transition-state theory on r2SCAN+rVV10 run on amorphous HfO₂ with 6.7 OH/nm², reaction O-[C3H9Si]* + Hf(NO3)4 → O-Hf(NO3)3* + [C3H9Si]NO3 at a full inhibitor layer of (dimethylamino)trimethylsilane (bound by SiMe3(NMe2) + H* → SiC3H9* + C2H7N; 2.5 per nm²), lateral cell area 1.19 nm², under 10 Pa of gas (remark: not checked against measurements; one patch of a glass that a learned potential made; with estimated vibrations) finished: log10 of the net rate per site in s⁻¹ at 150 °C, ignoring competing reactions = -19.2, log10 of the net rate per site in s⁻¹ at 250 °C, ignoring competing reactions = -16.2, log10 of the net rate per site in s⁻¹ at 350 °C, ignoring competing reactions = -14.2
transition-state theory on ωB97M-V//r2SCAN+rVV10 run on α-cristobalite SiO₂(101) slab terminated with NH₂ at 4.9 groups/nm², reaction N-H* + Hf(NEtMe)4 → N-Hf(NEtMe)3* + HNEtMe (Hf(NEtMe)4 = tetrakis(ethylmethylamido)hafnium), lateral cell area 1.63 nm², under 10 Pa of gas (remark: r2SCAN+rVV10 missed its lab check on sticking probabilities; the slab has a lower form; the surface is metastable, as it has a lower form) finished: log10 of the net rate per site in s⁻¹ at 150 °C, ignoring competing reactions = 0.6, log10 of the net rate per site in s⁻¹ at 250 °C, ignoring competing reactions = -0.5, log10 of the net rate per site in s⁻¹ at 350 °C, ignoring competing reactions = -1.3, log10 of the net rate per site in s⁻¹ at 450 °C, ignoring competing reactions = -1.8
transition-state theory on rev-vdW-DF2//r2SCAN+rVV10 run on bare W(110), reaction HfCl4 → HfCl3* + Cl* at a full inhibitor layer of butylsilane (bound by SiH3(nBu) → SiC4H11* + ½ H2; 4.7 per nm²), less one molecule per cell,, 1.48 nm² cell, gas at 10 Pa (remark: not checked against measurements; from a constrained structure, not a true saddle; other bonds change too; the reference layer relaxed to a lower form; the top may be a constrained point on the way into the layer; with estimated vibrations) finished: log10 of the net rate per site in s⁻¹ at 150 °C, ignoring competing reactions = -3.3, log10 of the net rate per site in s⁻¹ at 250 °C, ignoring competing reactions = -2.8, log10 of the net rate per site in s⁻¹ at 350 °C, ignoring competing reactions = -2.4
transition-state theory on r2SCAN+rVV10 run on disordered RuO₂ on Ru(0001) with an OH density of 3.8 nm⁻² (ruthenium native-oxide model), reaction O-H* + Ru(tmm)(CO)3 → O-Ru(CO)3(tmm·H)* (Ru(tmm)(CO)3 = tricarbonyl(trimethylenemethane)ruthenium) at a full inhibitor layer of pyridine (bound by pyridine → pyridine*; 1.9 per nm²), less one molecule per cell,, lateral cell area 1.57 nm², under 10 Pa of gas (remark: not checked against measurements; from a constrained structure, not a true saddle; its electronic state is in doubt; one patch of a glass that a learned potential made; other bonds change too; the product can fall back, so it assumes a further step that takes 1 s; the true top may be higher; with estimated vibrations) finished: log10 of the net rate per site in s⁻¹ at 150 °C, ignoring competing reactions = -2.4, log10 of the net rate per site in s⁻¹ at 250 °C, ignoring competing reactions = -3.6, log10 of the net rate per site in s⁻¹ at 350 °C, ignoring competing reactions = -5.2